{"compound": "Ag1 F6 Hg1", "space_group": "P-1", "system": "neutral fluorine self-interstitial (F(i)), 32 atoms per supercell, pure elements as reference", "method": "r2SCAN", "formation energy [eV]": 0.42}